Within MACE-MPA-0 (machine-learned potential), tetragonal ordered In0.25Sc0.5Al0.25N (I-4m2) is found to have an energy of formation of -1.10 eV/atom.
Within r²SCAN, monoclinic GeNiPdSi (Pm) is found to have an energy of formation of -0.40 eV/atom.